First-principles data

Compound	Space group	System	Method	Result
Zn$_{10}$S$_{6}$TeSe$_{3}$	No. 1	-	PET-OMat-S+D3(BJ) (machine-learned potential)	formation energy -0.74 eV per atom
calcite-type indium borate	No. 167	neutral vacancy on the B sublattice, 40-atom supercell	DFT-r2SCAN	average outward relaxation of the first-neighbor shell around the defect -0.050 Å; maximum atomic displacement in the host lattice 0.050 Å